We ran r2SCAN meta-GGA on CaLaRhCu in Amm2 and found that its field gradient Vzz (Ca) is 0.55 ×10²¹ V/m², its field gradient's asymmetry (Ca) is 0.34, its quadrupole coupling size (Ca) is 0.543 MHz, its highest NQR line (Ca) is 0.115 MHz, its field gradient Vzz (La) is -2.91 ×10²¹ V/m² and its field gradient's asymmetry (La) is 0.15. When Fe₂Pd₉Zn in P4/mmm is calculated with r2SCAN meta-GGA, the field gradient Vzz (Zn) is 0.39 ×10²¹ V/m², the field gradient's asymmetry (Zn) is 0.00, the quadrupole coupling size (Zn) is 1.14 MHz and the highest NQR line (Zn) is 0.343 MHz. We ran r2SCAN meta-GGA on Pd₁₄AgZn in Amm2 and found that its field gradient Vzz (Ag) is 4.25 ×10²¹ V/m², its field gradient's asymmetry (Ag) is 0.19, its field gradient Vzz (Zn) is 1.67 ×10²¹ V/m², its field gradient's asymmetry (Zn) is 0.40, its quadrupole coupling size (Zn) is 4.92 MHz and its highest NQR line (Zn) is 1.43 MHz. We ran r2SCAN meta-GGA on Ru₂HfSi in P4/mmm and found that its field gradient Vzz (Ru) is 4.51 ×10²¹ V/m², its field gradient's asymmetry (Ru) is 0.92, its quadrupole coupling size (Ru) is 50.2 MHz, its highest NQR line (Ru) is 13.4 MHz, its field gradient Vzz (Hf) is -6.35 ×10²¹ V/m² and its field gradient's asymmetry (Hf) is 0.00. We ran r2SCAN meta-GGA on Sc₂NiCuGa₄ in Amm2 and found that its field gradient Vzz (Ni) is 3.35 ×10²¹ V/m², its field gradient's asymmetry (Ni) is 0.80, its quadrupole coupling size (Ni) is 13.1 MHz, its highest NQR line (Ni) is 7.24 MHz, its field gradient Vzz (Cu) is 2.55 ×10²¹ V/m² and its field gradient's asymmetry (Cu) is 0.10. When Li₂PbRuCl₈ in P-1 is calculated with r2SCAN+rVV10, the field gradient Vzz (Ru) is 15.4 ×10²¹ V/m², the field gradient's asymmetry (Ru) is 0.70, the quadrupole coupling size (Ru) is 171 MHz and the highest NQR line (Ru) is 47.5 MHz. When Gd₂MoO₃(SeO₃)₃ in P-1 is calculated with r2SCAN meta-GGA, the field gradient Vzz (Mo) is 10.0 ×10²¹ V/m², the field gradient's asymmetry (Mo) is 0.74, the quadrupole coupling size (Mo) is 5.33 MHz and the highest NQR line (Mo) is 1.47 MHz. We ran r2SCAN+rVV10 on K₂SCl₆ in Fm-3m and found that its field gradient Vzz (K) is 0.00 ×10²¹ V/m², its field gradient Vzz (S) is 0.00 ×10²¹ V/m², its field gradient Vzz (Cl) is 23.9 ×10²¹ V/m², its field gradient's asymmetry (Cl) is 0.00, its quadrupole coupling size (Cl) is 47.2 MHz and its highest NQR line (Cl) is 23.6 MHz. We ran r2SCAN+rVV10 on Rb₃Tl₂I₅ in C2/m and found that its field gradient Vzz (Tl) is 1.11 ×10²¹ V/m² and its field gradient's asymmetry (Tl) is 0.50. We ran r2SCAN+rVV10 on La₃AgSiTe₇ in P6₃ and found that its field gradient Vzz (Ag) is 14.7 ×10²¹ V/m², its field gradient's asymmetry (Ag) is 0.00, its field gradient Vzz (La) is -5.29 ×10²¹ V/m², its field gradient's asymmetry (La) is 0.83, its quadrupole coupling size (La) is 26.3 MHz and its highest NQR line (La) is 5.22 MHz. When Sc6Ir7Al16 in Fm-3m is calculated with r2SCAN meta-GGA, the field gradient Vzz (Sc) is 5.18 ×10²¹ V/m², the field gradient's asymmetry (Sc) is 0.00, the quadrupole coupling size (Sc) is 27.5 MHz and the highest NQR line (Sc) is 5.90 MHz. When RbIO₃ in R3m is calculated with r2SCAN meta-GGA, the field gradient Vzz (Rb) is 0.57 ×10²¹ V/m², the field gradient's asymmetry (Rb) is 0.00, the quadrupole coupling size (Rb) is 1.86 MHz, the highest NQR line (Rb) is 0.928 MHz, the field gradient Vzz (I) is -53.0 ×10²¹ V/m² and the field gradient's asymmetry (I) is 0.00.